Compound & Case & Theory & Remark & Result \\
\hline
(101) surface of α-cristobalite SiO$_2$ with a single-silanol density of 4.9 nm⁻² & N atom (in C12H34N4Zr; bonded to H, 2 C and Zr; donating an H bond to O) of reacted Zr(NEtMe)4 (turned into C12H34N4Zr (with H2 from the slab, on O)), adsorbate coverage of 0.61 per nm² & HSE06 ΔSCF on r2SCAN+rVV10 geometries & its lab check passed, but had no case like this; other products may be lower & binding energy E$_b$ of the nitrogen 1s level with respect to the vacuum level of the surface without adsorbates (calibrated to one measured line) 405.02 eV \\
c-BN & substitutional Mg on the B site (MgB), defect charge +1, spin moment 2 μ$_B$, concentration 1·10²⁰ cm⁻³, neglecting scattering by free electrons and holes & r2SCAN + T-matrix and Boltzmann transport & this method missed its lab check on dopants that give free carriers; the defect's scattering is probably a little low; leaves out scattering by the defect's spin or reorientation; rough, as its spin state depends on the k-points; sensitive to a small gap between the defect's levels & average inverse phonon lifetime due to defects at 3 THz 0.42 ns⁻¹; average inverse phonon lifetime due to defects at 4 THz 1.6 ns⁻¹; average inverse phonon lifetime due to defects at 6 THz 16 ns⁻¹; average inverse phonon lifetime due to defects at 8 THz 270 ns⁻¹; average inverse phonon lifetime due to defects at 12 THz 120 ns⁻¹; average inverse phonon lifetime due to defects at 16 THz 120 ns⁻¹ \\
amorphous In-Ga-Zn oxide (In:Ga:Zn = 1:4:1) & In atom (bonded to 5 O; to 6 O without the defect; 3.71 Å from the defect) at interstitial H (charge -1; as a hydroxyl; nearest metals Ga at 2.4 Å, Ga at 2.5 Å, Ga at 2.9 Å, In at 3.1 Å and Ga at 3.3 Å) & r²SCAN & not checked against measurements; a learned potential made the glass; metals trap two of the electrons, and in HSE06 such forms are almost never as stable as charge +1; without the cell's charged background, about 0.2 eV higher per unit of positive charge; with the core hole its sign may differ & In 1s binding energy shift in the initial-state approximation, relative to the In mean in the pristine film 0.25 eV; initial-state ΔBE(In 1s) vs. the same atom without the defect 0.13 eV \\
methyl-terminated OSG (SiCOH) with Me/Si ≈ 0.33 (Si$_{30}$C$_{10}$O$_{55}$H$_{30}$ cell) & reaction Si-CH3 + HF → Si-F + CH4 of one molecule with one Si-CH3 bond, one bond selected for low E$_{TS}$, r = 1.83 Å, θ(Si–C–X) = 109°/111°/113°, nearest neighbors of attacked Si: 3 O and 1 C, of leaving C: 3 H and 1 Si & r2SCAN on r2SCAN+rVV10 geometries & the same calculation in r2SCAN+rVV10 missed its lab check on reaction energies; the glass is a bond-switching model & E(reacted glass) + E(gas-phase by-product) − E(pristine glass) − E(gas-phase reactant) -1.61 eV \\
gas-phase reaction TiCp2HCl → TiCp2 + HCl & - & PBE0-D3(BJ) & not checked against measurements & ΔH_298K for the reaction 185.2 kJ/mol; reaction entropy at 298 K and 1 bar 166 J/(mol K) \\
CO$_2$ on an amorphous HfO$_2$ film surface with [OH] = 6.7 nm⁻² & coverage 0.84 per nm², reacted: CHO3 (with OH from the surface, on Hf) & RPBE-D3//r2SCAN+rVV10 & not checked against measurements; one small patch, and a learned potential made the glass; other products may be lower & adsorption energy of the reacted state relative to the gas-phase molecule (negative if exothermic) -0.13 eV \\
the reaction W(CH3)2* + H* → W(CH3)* + CH4* on Si-terminated tetragonal WSi2(112) & - & harmonic transition-state theory on optB88-vdW//rev-vdW-DF2 & the same calculation in rev-vdW-DF2 missed its lab check on barriers; a much lower path may exist & log10 of the forward rate constant in s⁻¹ at 200 °C, per site at unit coverages 0.4; log10 of the forward rate constant in s⁻¹ at 300 °C, per site at unit coverages 2.8; log10 of the forward rate constant in s⁻¹ at 400 °C, per site at unit coverages 4.5; log₁₀(k_−1/s⁻¹), reverse step, per site with θ = 1 for each reacting adsorbate, T = 300 °C 0.8 \\
single Ir adatom on Si(100)-(2×1), with one NH2 and one H on each dimer, and every NH2 on the same side of the row & surface reactions not excluded & r2SCAN+rVV10 & this method missed its lab check; an atom lies within the surface; it reacts with the surface, and a lower structure may well be missing & binding energy relative to the free atom (positive = bound) 6.15 eV \\